Calculated properties

r2SCAN+rVV10 gives C8H7N3S2 (space group P2_12_12_1) an electron effective mass along c of 2.1 m₀, an electron effective mass along b of 3.4 m₀ and an electron effective mass along a of 8.4 m₀.